Simulation summary

Compound  Case  Functional  Ce–Cl bond distance [Å]  d(Ce–OH) [Å]  Minimum Ce–O(H2O) bond distance [Å]  Ce–H2O bond length (max) [Å]
[CeCl(OH)(H2O)6]2+ (solvent: water)  eight-coordinate dodecahedral, singlet spin state  B3LYP-D4/C-PCM with no outer waters  2.656  2.052  2.497  2.556
aqueous [CeCl(OH)(H2O)6]⁺  dodecahedral, doublet  B3LYP-D4/C-PCM with no outer waters  2.988  2.228  2.597  2.717